Simulation summary

methylated a-SiO2 slab modeling SiOCH, bearing 2.8 Si-CH3 groups and 1.4 OH groups per nm², reaction O-H* + SiH3Me → O-SiH2Me* + H2 (SiH3Me = methylsilane), A = 1.45 nm², P = 10 Pa by transition-state theory on ωB97M-V//r2SCAN+rVV10 (remark: not checked against measurements; one patch of a glass that a learned potential made; the slab may have a lower form) → log10 of the rate constant of desorption of the gaseous product in s⁻¹ (250 °C) 12.6
β-Si3N4(0001) with 6.0 Si-H and 6.0 NH per nm², reaction Si-H* + BuSH → Si-SBu* + H2 (BuSH = butanethiol), 1.50 nm² cell, gas at 10 Pa by transition-state theory on rev-vdW-DF2//r2SCAN+rVV10 (remark: not checked against measurements) → log10 of the rate constant of desorption of the gaseous product in s⁻¹ (250 °C) 12.8